First-principles data

Within r2SCAN meta-GGA, Au3TaS2Te2 (Cmm2) (-2.4% biaxial strain in the (010) plane) is found to have an average electron effective mass of 0.26 mₑ.